Computed values

Compound & Symmetry & Theory & Result \\
\hline
GaCo$_{10}$B$_3$ & Fm$\bar{3}$m & r2SCAN meta-GGA & principal EFG component V$_{zz}$ at the Ga site 0.00 ×10²¹ V/m²; principal EFG component V$_{zz}$ at the B site 0.21 ×10²¹ V/m²; EFG asymmetry (B) 0.00; magnitude of e²qQ/h at the B site 0.206 MHz; highest zero-field quadrupole resonance frequency of the B nuclei 0.103 MHz \\
MoAgSbO$_6$ & P$\bar{3}$1c & r2SCAN meta-GGA & principal EFG component V$_{zz}$ at the Sb site 1.67 ×10²¹ V/m²; EFG asymmetry (Sb) 0.00; magnitude of e²qQ/h at the Sb site 21.9 MHz; highest zero-field quadrupole resonance frequency of the Sb nuclei 6.56 MHz; principal EFG component V$_{zz}$ at the O site 4.77 ×10²¹ V/m²; EFG asymmetry (O) 0.95 \\
ZnNi$_2$Mg & I4/mmm & r2SCAN meta-GGA & principal EFG component V$_{zz}$ at the Mg site -0.23 ×10²¹ V/m²; EFG asymmetry (Mg) 0.00; magnitude of e²qQ/h at the Mg site 1.11 MHz; highest zero-field quadrupole resonance frequency of the Mg nuclei 0.333 MHz; principal EFG component V$_{zz}$ at the Ni site 1.20 ×10²¹ V/m²; EFG asymmetry (Ni) 0.00 \\
GaIrBa & P6$_3$/mmc & r2SCAN meta-GGA & principal EFG component V$_{zz}$ at the Ba site -16.1 ×10²¹ V/m²; EFG asymmetry (Ba) 0.00; magnitude of e²qQ/h at the Ba site 92.0 MHz; highest zero-field quadrupole resonance frequency of the Ba nuclei 46.0 MHz; principal EFG component V$_{zz}$ at the Ga site 12.6 ×10²¹ V/m²; EFG asymmetry (Ga) 0.00 \\
GdSb$_2$O$_4$I & P4/mmm & r2SCAN meta-GGA & principal EFG component V$_{zz}$ at the I site 16.8 ×10²¹ V/m²; EFG asymmetry (I) 0.00; magnitude of e²qQ/h at the I site 280 MHz; highest zero-field quadrupole resonance frequency of the I nuclei 83.9 MHz \\
Zn$_2$Ni$_9$Y & R$\bar{3}$m & r2SCAN meta-GGA & principal EFG component V$_{zz}$ at the Y site 5.60 ×10²¹ V/m²; EFG asymmetry (Y) 0.00; principal EFG component V$_{zz}$ at the Zn site -0.47 ×10²¹ V/m²; EFG asymmetry (Zn) 0.00; magnitude of e²qQ/h at the Zn site 1.40 MHz; highest zero-field quadrupole resonance frequency of the Zn nuclei 0.420 MHz \\
Sr5In4Sn & P4/mmm & r2SCAN meta-GGA & principal EFG component V$_{zz}$ at the Sn site -7.06 ×10²¹ V/m²; EFG asymmetry (Sn) 0.00 \\
SrGaWO5 & C2/c & r2SCAN+U & principal EFG component V$_{zz}$ at the Sr site 10.6 ×10²¹ V/m²; EFG asymmetry (Sr) 0.06; magnitude of e²qQ/h at the Sr site 78.2 MHz; highest zero-field quadrupole resonance frequency of the Sr nuclei 13.0 MHz; principal EFG component V$_{zz}$ at the Ga site 3.85 ×10²¹ V/m²; EFG asymmetry (Ga) 0.39 \\
SnPd$_2$Sb & Pmma & r2SCAN meta-GGA & principal EFG component V$_{zz}$ at the Sn site 4.73 ×10²¹ V/m²; EFG asymmetry (Sn) 0.06; principal EFG component V$_{zz}$ at the Sb site -2.48 ×10²¹ V/m²; EFG asymmetry (Sb) 0.86; magnitude of e²qQ/h at the Sb site 32.5 MHz; highest zero-field quadrupole resonance frequency of the Sb nuclei 8.80 MHz \\
BaB$_2$F$_8$ & R$\bar{3}$m & r2SCAN meta-GGA & principal EFG component V$_{zz}$ at the Ba site -5.32 ×10²¹ V/m²; EFG asymmetry (Ba) 0.00; magnitude of e²qQ/h at the Ba site 30.3 MHz; highest zero-field quadrupole resonance frequency of the Ba nuclei 15.2 MHz; principal EFG component V$_{zz}$ at the B site -0.163 ×10²¹ V/m²; EFG asymmetry (B) 0.00 \\
CuPd$_6$W & P4/mmm & r2SCAN meta-GGA & principal EFG component V$_{zz}$ at the W site -0.42 ×10²¹ V/m²; EFG asymmetry (W) 0.00; principal EFG component V$_{zz}$ at the Cu site 1.06 ×10²¹ V/m²; EFG asymmetry (Cu) 0.00; magnitude of e²qQ/h at the Cu site 5.62 MHz; highest zero-field quadrupole resonance frequency of the Cu nuclei 2.81 MHz \\
C$_{12}$H$_4$CoS$_{12}$ & P$\bar{1}$ & r2SCAN+rVV10 & principal EFG component V$_{zz}$ at the Co site 2.49 ×10²¹ V/m²; EFG asymmetry (Co) 0.84; magnitude of e²qQ/h at the Co site 25.3 MHz; highest zero-field quadrupole resonance frequency of the Co nuclei 5.01 MHz \\